First-principles data

Within PBEsol+DMFT, NbSnS$_2$Se$_2$ (P-3m1) (biaxial ε$_∥$ = +0.5%, (0001) plane) is found to have a maximum long-time d-shell magnetic moment in the paramagnetic phase of 0.204 μB, an instantaneous d-shell moment (maximum over sites) of 1.713 μB and a m*/m$_{band}$ of 1.154.

LaMnNP (P4/nmm) (ferromagnetic (001) planes stacked antiferromagnetically) was studied in HSE06, where its net magnetic moment μ equals 0.00 μB per atom.